{"formula": "a-WO₃ with 4.1 OH/nm² (W native oxide model)", "case": "reaction O-H* + MoO2(acac)2 → O-MoO2(acac)* + Hacac (MoO2(acac)2 = bis(acetylacetonato)dioxomolybdenum), 1.46 nm² supercell", "xc": "r²SCAN+rVV10", "remark": "not checked against measurements; one patch of a glass that a learned potential made", "reaction energy (from the separated reactants to the separated products) [eV]": -0.87}
{"formula": "Ge(100)-2×1 covered by OH and H (one each per dimer), same-side OH arrangement along the dimer row", "case": "reaction O-H* + SiH3(NiPr2) → O-SiH3* + HNiPr2 (first ligand exchange), 1.28 nm² surface cell", "xc": "RPBE//r²SCAN+rVV10", "remark": "not checked against measurements; the by-product is still bonded", "reaction energy (from the separated reactants to the adsorbed products, before desorption) [eV]": 0.61}
{"formula": "amorphous Al₂O₃ surface with an OH density of 7.2 nm⁻²", "case": "reaction Mo(CO)6 → Mo(CO)5* + CO at a full inhibitor layer of butylamine (bound by BuNH2 + OH* → C4H10N* + H2O; 3.6 per nm²), 1.11 nm² supercell", "xc": "r²SCAN+rVV10", "remark": "not checked against measurements; one patch of a glass that a learned potential made; the slab has a lower form", "reaction energy (from the separated reactants to the adsorbed products) [eV]": 0.66}
{"formula": "clean Ru(0001) surface", "case": "reaction MoCl5 → MoCl4* + Cl* at a full inhibitor layer of trimethoxy(propyl)silane (bound by Si(nPr)(OMe)3 → SiC6H15O3* + ½ H2; 1.9 per nm²), less one molecule per cell,, 1.57 nm² supercell", "xc": "rev-vdW-DF2//r²SCAN+rVV10", "remark": "not checked against measurements; other bonds change too", "reaction energy (from the separated reactants to the adsorbed products) [eV]": -5.95}
{"formula": "CNH₂(a) → NH₂(a) + C(a), TaSi₂(101̄2), Si termination", "xc": "r²SCAN+rVV10//rev-vdW-DF2", "remark": "not checked against measurements; the surface itself rearranges", "reaction energy (each species adsorbed separately) [eV]": -0.60}
{"formula": "CHCHC* dissociation into CHC* and CH* on Mo(110)", "xc": "RPBE//rev-vdW-DF2", "remark": "not checked against measurements", "reaction energy (each species adsorbed separately) [eV]": -0.94}
{"formula": "Cu(111) with 1.1×10¹⁴ cm⁻² Cl adsorbed on the terrace", "case": "etch step *Cu + *Cl → CuCl(g) (the Cu is an adatom, and takes Cl from the terrace), 0.88 nm² surface cell", "xc": "rev-vdW-DF2//r²SCAN+rVV10", "remark": "not checked against measurements", "reaction energy (to the separated products) [eV]": 2.32, "reaction energy (to the adsorbed products, before desorption) [eV]": -0.08, "desorption energy of the gaseous product [eV]": 2.41}
{"formula": "methyl-terminated OSG (SiCOH) with Me/Si ≈ 0.67 (Si₂₇C₁₈O₄₅H₅₄ cell)", "case": "reaction Si-CH3 + NH3 → Si-NH2 + CH4 of one molecule with one Si-CH3 bond, single site chosen for a low-energy product: bond length 1.83 Å, Si under attack with 3 O and 1 C neighbors, departing C with 3 H and 1 Si neighbors and angles to the bond of 110°, 111° and 113°", "xc": "r²SCAN on r²SCAN+rVV10 geometries", "remark": "the same calculation in r2SCAN+rVV10 missed its lab check on reaction energies; the glass is a bond-switching model", "reaction energy (from the free gas and the empty glass, with the by-product removed to the gas, negative if favourable) [eV]": -0.85}
{"formula": "reaction cyclo[C(CH2CH3)(SiH)CHCHCHCH]* → (EtCp)* + SiH* on Ni/Si-terminated NiSi(010) (axes b < a < c)", "xc": "rev-vdW-DF2", "remark": "not checked against measurements", "reaction energy (each species adsorbed separately) [eV]": -0.41}
{"formula": "elementary step Mo(NH₂)F₄* + H* → Mo(NH₂)F₃* + HF* on β-Mo₂N(001) with mixed Mo/N termination", "xc": "RPBE//rev-vdW-DF2", "remark": "this method puts whole depositions too far uphill", "reaction energy (each species adsorbed separately) [eV]": 1.13}
{"formula": "hydroxylated bixbyite In₂O₃(111) surface with a bridging OH density of 3.4 nm⁻²", "case": "reaction O-H* + HfCl4 → O-HfCl3* + HCl (first ligand exchange), 1.78 nm² surface cell", "xc": "ωB97M-V//r²SCAN+rVV10", "remark": "not checked against measurements; other bonds change too", "reaction energy (from the separated reactants to the separated products) [eV]": -1.10, "reaction energy (from the separated reactants to the adsorbed products, before desorption) [eV]": -1.49, "desorption energy of the gaseous product [eV]": 0.39}
{"formula": "clean Ti(0001) surface", "case": "etch step CCl4(g) → CCl (on 4 Ti) + 3 Cl (each on 3 Ti) (CCl4 breaking its C-Cl bond), 1.19 nm² surface cell", "xc": "RPBE//r²SCAN+rVV10", "remark": "not checked against measurements; its electronic state is in doubt; r2SCAN+rVV10's magnetism here may be an artefact", "reaction energy (from the separated reactants to the product) [eV]": -9.58}
{"formula": "the reaction NH2CH2CH2NH2* → NH2CH2CH2NH* + H* on Al/Ni-terminated NiAl(110)", "xc": "RPBE//rev-vdW-DF2", "remark": "not checked against measurements", "reaction energy (each species adsorbed separately) [eV]": 0.19}
{"formula": "elementary step CH₃CH(CH₃)NH* + * → CH₃CH(CH₃)N* + H* on NiSi₂(111) with Si termination", "xc": "optB88-vdW//rev-vdW-DF2", "remark": "not checked against measurements", "reaction energy (each species adsorbed separately) [eV]": 0.91}
{"formula": "C₂H₅* dissociation into CH₃* and CH₂* on Co(0001)", "xc": "r²SCAN+rVV10//rev-vdW-DF2", "remark": "not checked against measurements", "reaction energy (each species adsorbed separately) [eV]": 0.28}
{"formula": "the reaction CHC* → CH* + C* on Rh(211)", "xc": "rev-vdW-DF2", "remark": "not checked against measurements", "reaction energy (each species adsorbed separately) [eV]": -0.02}
{"formula": "bare TiN(100)", "case": "reaction [C2H5O]* + MoO2Cl2 → Cl* + [C2H5O]MoO2Cl at a full inhibitor layer of ethanol (bound by EtOH → C2H5O* + ½ H2; 6.7 per nm²), less one molecule per cell,, 1.78 nm² cell", "xc": "rev-vdW-DF2//r²SCAN+rVV10", "remark": "not checked against measurements; its electronic state is in doubt", "reaction energy (from the separated reactants to the separated products) [eV]": 0.13}
{"formula": "reaction Ni(CH3N(CH3)CH2CHN(CH3)CH3)Cl2* → NiCl2* + CH3N(CH3)CH2CHN(CH3)CH3* on Ni-terminated δ-Ni2Si(100) (axes b < a < c)", "xc": "rev-vdW-DF2", "remark": "this method puts whole depositions too far uphill", "reaction energy (each species adsorbed separately) [eV]": -0.41}
{"formula": "Ta₂O₅ with an amorphous structure", "case": "reaction Ta-O + H2O → Ta-OH + H-O of one molecule with one Ta-O bond, one site chosen for a low-lying TS, d(Ta–O) = 1.85 Å, ∠Ta–O–Ta = 134°, 5 O on the attacked Ta, 2 Ta on the leaving O", "xc": "r²SCAN on r²SCAN+rVV10 geometries", "remark": "the same calculation in r2SCAN+rVV10 missed its lab check on reaction energies; a learned potential made the glass; other bonds change too; the search is unsure in glasses with a metal; the attacked bond doesn't fully break", "reaction energy (from the free gas and the empty glass, negative if favourable) [eV]": -0.62}
{"formula": "F-transfer step from adsorbed SiF₄ to the Ir(211) surface, SiF₄* → SiF₃* + F*", "xc": "rev-vdW-DF2", "remark": "not checked against measurements", "reaction energy (each species adsorbed separately) [eV]": -0.21}
{"formula": "WBr₅(ads) → WBr₄(ads) + Br(ads) on Si-terminated tetragonal WSi₂(112)", "xc": "rev-vdW-DF2", "remark": "this method puts whole depositions too far uphill; the surface itself rearranges", "reaction energy (each species adsorbed separately) [eV]": -0.63}
{"formula": "clean W(110) surface", "case": "reaction C4H7O* + H2O → butanal + OH* at a full inhibitor layer of butanal (bound by butanal → C4H7O* + ½ H2; 4.0 per nm²), 1.48 nm² supercell", "xc": "rev-vdW-DF2//r²SCAN+rVV10", "remark": "r2SCAN+rVV10 missed its lab check on layers' densities and losses", "reaction energy (from the separated reactants to the adsorbed products) [eV]": -0.24}
{"formula": "surface reaction Al(CH₃)₂ClI(a) → Al(CH₃)ClI(a) + CH₃(a) over Al-terminated TiAl(110) (γ phase)", "xc": "optB88-vdW//rev-vdW-DF2", "remark": "this method puts whole depositions too far uphill", "reaction energy (each species adsorbed separately) [eV]": -0.12}
{"formula": "cleavage of Ir(CH₂CHCH₂)₃* into Ir(CH₂CHCH₂)₂* and CH₂CHCH₂* on IrSi(011) terminated by Si (axis convention b < a < c)", "xc": "RPBE//rev-vdW-DF2", "remark": "this method puts whole depositions too far uphill", "reaction energy (each species adsorbed separately) [eV]": -1.35}
{"formula": "amorphous SiO2 with 4.1 OH per nm²", "case": "reaction O-H* + Mo(cht)(CO)3 → O-Mo(CO)3(cht·H)* (Mo(cht)(CO)3 = tricarbonyl(cycloheptatriene)molybdenum) at a full inhibitor layer of bis(dimethylamino)dimethylsilane (bound by SiMe2(NMe2)2 + H* → SiC4H12N* + C2H7N; 2.1 per nm²), less one molecule per cell,, 1.45 nm² cell", "xc": "optB88-vdW//r²SCAN+rVV10", "remark": "not checked against measurements; one patch of a glass that a learned potential made; the reference layer relaxed to a lower form; the slab has a lower form", "reaction energy (from the separated reactants to the adsorbed products) [eV]": -0.47}
{"formula": "MoO₂(ads) → MoO(ads) + O(ads) on Si-terminated tetragonal MoSi₂(112)", "xc": "r²SCAN+rVV10//rev-vdW-DF2", "remark": "this method puts whole depositions too far uphill", "reaction energy (each species adsorbed separately) [eV]": 0.42}
{"formula": "β-Si₃N₄(0001) with 6.0 OH/nm² and 6.0 NH/nm²", "case": "reaction O-H* + Mo(NtBu)2(NMe2)2 → O-Mo(NtBu)2(NMe2)* + HNMe2 (Mo(NtBu)2(NMe2)2 = bis(tert-butylimido)bis(dimethylamido)molybdenum), 1.50 nm² supercell", "xc": "rev-vdW-DF2//r²SCAN+rVV10", "remark": "not checked against measurements; the slab has a lower form", "reaction energy (from the separated reactants to the adsorbed products) [eV]": -1.43, "reaction energy (from the separated reactants to the separated products) [eV]": -1.05, "desorption energy of the gaseous product [eV]": 0.38}
{"formula": "splitting of CH₃NCH* into CH₃N* + CH* on the mixed aluminum/scandium-terminated Al₃Sc(111) surface", "xc": "optB88-vdW//rev-vdW-DF2", "remark": "not checked against measurements", "reaction energy (each species adsorbed separately) [eV]": -0.72}
{"formula": "otherwise clean Si(001)-2×1, strained by −1.5% in its plane", "case": "reaction SiH2* → SiH* + H* (decomposition of an adsorbed fragment; the group's H moves to a surface Si atom that is bonded to its site) bridging neighbouring atoms of two dimers in one row (Si and Si), 2.29 nm² cell", "xc": "r²SCAN+rVV10", "remark": "not checked against measurements; a state with two lone dangling bonds may have a lower, spin-polarized form; its electronic state is in doubt", "reaction energy [eV]": 0.09}
{"formula": "Co(CH₃NC(CH₃)NCH₂)* → Co* + CH₃NC(CH₃)NCH₂* on Co/Si-terminated CoSi(100)", "xc": "optB88-vdW//rev-vdW-DF2", "remark": "this method puts whole depositions too far uphill", "reaction energy (each species adsorbed separately) [eV]": 0.17}
{"formula": "reaction TaF* → Ta* + F* on N-terminated ε-TaN(10-11)", "xc": "rev-vdW-DF2", "remark": "this method puts whole depositions too far uphill", "reaction energy (each species adsorbed separately) [eV]": 0.64}
{"formula": "splitting of CH₂C(CH)CH₂* into CH₂CCH₂* + CH* on the mixed aluminum/rhodium-terminated RhAl(110) surface", "xc": "r²SCAN+rVV10//rev-vdW-DF2", "remark": "not checked against measurements", "reaction energy (each species adsorbed separately) [eV]": 0.41}